DFT results

r²SCAN predicts that tetragonal HfAu<sub>2</sub> (I4/mmm) has an interband ε<sub>2</sub> at 3 eV of 15 and an interband ε<sub>2</sub> at 5 eV of 11.

r²SCAN gives tetragonal Ru<sub>2</sub>InSi (P4/mmm) an interband ε<sub>2</sub> at 3 eV of 13 and an interband ε<sub>2</sub> at 5 eV of 6.9.

r²SCAN predicts that tetragonal Hf<sub>2</sub>TaAu (P4/mmm) has an interband ε<sub>2</sub> at 3 eV of 12 and an interband ε<sub>2</sub> at 5 eV of 10.

r²SCAN predicts that tetragonal ordered Zr<sub>2</sub>Sn<sub>0.5</sub>Si<sub>0.5</sub> (P4/mcc) has an interband ε<sub>2</sub> at 3 eV of 13 and an interband ε<sub>2</sub> at 5 eV of 10.